Simulation summary

We ran the Boltzmann equation for a metal (on r²SCAN's electron-phonon coupling, with PBEsol's spin-orbit correction) on rhombohedral Pt2Te3 [R-3m] and found that its mean free path of electrons at 300 K in r2SCAN, with any correction for spin-orbit coupling is 10.2 nm, its phonon-limited resistivity at 300 K in r2SCAN, with any correction for spin-orbit coupling is 32.98 μΩ cm, its resistivity at 300 K of a square wire 8 nm wide in r2SCAN, with any correction for spin-orbit coupling is 48.4 μΩ cm, its Drude lifetime of the electrons at 300 K in r2SCAN, with any correction for spin-orbit coupling is 17.6 fs, its ratio of the highest to the lowest resistivity by direction is 4.23 and its phonon-limited resistivity at 300 K along the best direction is 24.58 μΩ cm.

We ran the Boltzmann equation for a metal (on r²SCAN's electron-phonon coupling, with PBEsol's spin-orbit correction) on cubic HfAs [P2_13] and found that its mean free path of electrons at 300 K in r2SCAN, with any correction for spin-orbit coupling is 7.7 nm, its phonon-limited resistivity at 300 K in r2SCAN, with any correction for spin-orbit coupling is 22.42 μΩ cm, its resistivity at 300 K of a square wire 8 nm wide in r2SCAN, with any correction for spin-orbit coupling is 37.3 μΩ cm, its Drude lifetime of the electrons at 300 K in r2SCAN, with any correction for spin-orbit coupling is 11.6 fs, its ratio of the highest to the lowest resistivity by direction in r2SCAN, with any correction for spin-orbit coupling is 1.00 and its phonon-limited resistivity at 300 K along the best direction in r2SCAN, with any correction for spin-orbit coupling is 22.42 μΩ cm.

When tetragonal ZrNbCu [P4/nmm] is calculated with phonons alone in r²SCAN, at 300 K, the mean free path of electrons at 300 K in r2SCAN, with any correction for spin-orbit coupling is 3.3 nm and the phonon-limited resistivity at 300 K in r2SCAN, with any correction for spin-orbit coupling is 29.79 μΩ cm.

We ran phonons alone in r²SCAN, at 300 K on orthorhombic Sr2Ag3 [Cmcm] and found that its mean free path of electrons at 300 K in r2SCAN, with any correction for spin-orbit coupling is 12.6 nm and its phonon-limited resistivity at 300 K in r2SCAN, with any correction for spin-orbit coupling is 16.46 μΩ cm.